First-principles data

- gaseous SbMe(NCO), name: (isocyanato)(methyl)antimony: ωB97M-V//ωB97X-D3(BJ) (remark: not checked against measurements) adiabatic electron affinity 1.52 eV